Computed values

ωB97X-D3(BJ) gives the gas-phase addition pathway from MoO₂Cl₂ + HF to MoO(OH)Cl₂F a Hirshfeld partial charge on the Mo atom of the first reactant of 0.89 e, a d(H–F) of the reacting bond in the second reactant of 0.93 Å and a MBO(H–F) for the reacting bond in the second reactant of 0.97.

HSE06 on r²SCAN geometries gives amorphous In-Ga-Zn oxide (In:Ga:Zn = 2:3:1) (defect-free) (remark: such values missed their lab check; a learned potential made the glass) an average magnitude of the ¹⁷O quadrupole coupling constant C_Q (mean of 8 melt-quenched structures) of 4.32 MHz, an average magnitude of the ¹⁷O quadrupole coupling constant C_Q, lowest of 8 melt-quenched structures of 4.08 MHz, an average absolute oxygen-17 quadrupole coupling constant C_Q (largest of 8 quenched samples) of 4.54 MHz, a 1σ variation of the mean ¹⁷O C_Q magnitude across 8 quenched samples of 0.16 MHz, a mean magnitude of the ⁶⁷Zn nuclear quadrupole coupling constant C_Q, averaged over 8 quenched samples of 22.0 MHz and a mean size of the quadrupole coupling C_Q of ⁶⁷Zn, lowest of 8 quenched samples of 19.7 MHz.

PW6B95-D3(BJ)//ωB97X-D3(BJ) gives the reactant complex of the gas-phase ligand exchange Co(EtCp)2 + AlH3 → CoH(EtCp) + AlH2(EtCp) (spin-1/2 state) (remark: not checked against measurements) an enthalpy relative to the separated reactants at 298 K of -31.4 kJ/mol.

RPBE on r²SCAN+rVV10 geometries gives a wurtzite AlN(0001) film sandwiched between two Pt(111) electrodes under short-circuit boundary conditions (8 cation planes thick, fcc Pt strained to fit the film, single domain, with 1/3 O added for each outermost cation at its top interface) (remark: not checked against measurements; an electrode reconstructed; an interface reacted) a change in mean electron barrier of both interfaces on polarization reversal (Pup − P_down) of -0.55 eV and an energy per unit area for upward polarization relative to downward of 0.79 J/m^2.

ωB97X-D3(BJ) gives the saddle point for the gas-phase MoCl₄ + HBr → MoBrCl₃ + HCl protonolysis reaction (reaction path with spin multiplicity 3) a length of the Mo-Cl bond being cleaved of 2.51 Å, a Mayer bond order of the breaking Mo–Cl bond of 0.54, a length of the H-Br bond being cleaved of 2.18 Å, a Mayer bond order of the breaking H–Br bond of 0.14, an incipient Mo–Br bond distance of 2.54 Å and a MBO of the forming Mo–Br bond of 0.84.

r2SCAN gives an In atom (bonded to 6 O; 3.65 Å from the defect) at an O vacancy holding one H (charge -1; as H on metal; the missing O was bonded to 2 In and 2 Zn; nearest metals Zn at 1.7 Å, Zn at 1.9 Å, In at 2.4 Å, Zn at 2.5 Å and Ga at 3.2 Å) in amorphous mixed oxide of indium, gallium and zinc in the atomic proportions 3:1:1 (remark: such values missed their lab check, which had only other elements; a learned potential made the glass; it may ionize in a larger cell; metals trap two of the electrons, and in HSE06 such forms are almost never as stable as charge +1; includes a lasting rearrangement of the glass) a ¹¹⁵In NMR quadrupolar coupling parameter C_Q of -170 MHz and an EFG tensor asymmetry of 0.80.

HSE06 predicts that an interstitial N₂ molecule in a-InGaZnO of composition In:Ga:Zn = 10:1:1 (remark: a learned potential made the glass; not checked against measurements; a lower hop is often missed; one hop doesn't show how mobile it is) has a standard deviation across sites next to voids of the minimum single-jump diffusion barrier of N₂ (q = 0) of 0.68 eV.

r²SCAN+rVV10 gives Ca-Zr co-doped wurtzite AlN with 8.33% Ca and 8.33% Zr on the cation sites ((0001) film, +2% biaxial strain, Al₄₀Ca₄Zr₄N₄₈ SQS cell, homogeneous polarization switching via the h-BN-like structure) a transition-state volume per cation of 20.63 Å3, an axial ratio c/a at the transition state of 1.362 and a theoretical Eg (at the transition state) of 1.90 eV.

rev-vdW-DF2 predicts that SiCl2I adsorbed on Si/Ti-terminated Ti5Si3(0001) (remark: the program warned about an electronic state) has a total net Bader charge summed over the adsorbate atoms of -0.92 e, an adsorption-induced work function change at a coverage of one adsorbate per 1.44 nm² of 0.02 eV and a highest harmonic vibrational frequency of the adsorbate of 421 cm-1.

DD-RSH-CAM predicts that Cu on La's site in hexagonal La2O3 (P-3m1) (remark: this method missed its lab check on levels) has a photoluminescence linewidth at 300 K for recombination of a valence-band hole with the defect in charge state -2 of 0.75 eV.

ωB97X-D3(BJ) predicts that the gas-phase silylation Pt(CH3)3Cp + SiH4 → Pt(SiH3)(CH3)2Cp + CH4 has a S(TS) − ΣS(isolated starting reactants) at 298 K and 1 bar for step 1 of 2 on the singlet path of -171.6 J/(mol K) and a zero-point part of the activation enthalpy with respect to the separated reactants in step 1 of the 2-step singlet mechanism of 9.2 kJ/mol.

r²SCAN on r²SCAN+rVV10 geometries gives a surface Zn atom (bonded to 2 O and F, and to Cl of the adsorbate; 1.2 Å below the adsorbate-free surface's top heavy atom) beside reacted SiH2Cl2 (split into ClFH2Si (with F from the slab, with no bond to the surface) and Cl (on Zn)) on fluorinated wurtzite ZnO(10-10) with 11.9 F per nm² (surface concentration Γ = 0.75 nm⁻²) (remark: the surface is metastable, as it has a lower form; other products may be lower) a ground-state q_Bader(Zn) of 1.32 e and a net Bader charge of the core-ionized zinc atom, core-hole charge included of 1.90 e.

rev-vdW-DF2 gives SiH4 adsorbed on Ru/Si-terminated CsCl-type RuSi(110) precovered with 2.1 tmm per nm² (0.97 nm² cell, tmm: trimethylenemethane) (remark: this method missed its lab check on clean surfaces; it may split as it lands) an E_ads (negative if bound) of -1.61 eV.

r²SCAN+rVV10 with PBEsol's Born charges and ε∞ predicts that the 8-formula-unit BaZrO₃ perovskite supercell with 2 Hf substituted for Zr (one quasi-random cell, stress-free, space group Cmcm, pseudocubic axes a ≤ b ≤ c, single domain at 0 K and fixed strain) (remark: this method missed its lab check; its symmetry isn't settled) has a min. principal dielectric constant (static) of 45.2, a principal static dielectric constant ε2 (ε1 ≤ ε2 ≤ ε3) of 45.6 and a largest principal static dielectric constant of 45.6.

HSE06 predicts that Tc substituting for Ti in rutile (titania) (charge -1, spin 1, about D2h symmetry, nucleus: Tc with 6 O at 2.00 to 2.05 Å, part of the defect and with the most spin) (remark: transition-metal guests' couplings missed their lab check; the orbital term is left out, and may be large) has an isotropic ⁹⁹Tc hyperfine coupling a of -383 MHz and a technetium-99 anisotropic hyperfine coupling b (A∥ = a + 2b) of 59.4 MHz.

HSE06 gives a pair made of Te on a lattice site and the vacancy in diamond cubic silicon (Fd-3m) (charge 0, spin 1, about C3v symmetry, nucleus: Si with 4 Si at 2.36 to 2.37 Å, 3.97 Å from the atom with the most spin, mean of 6 alike) (remark: the ground state is unsure; the isotropic part lacks core polarization) a ²⁹Si Fermi contact term of -11.6 MHz and a silicon-29 dipolar hyperfine coupling constant (A∥ − A_iso)/2 of -2.11 MHz.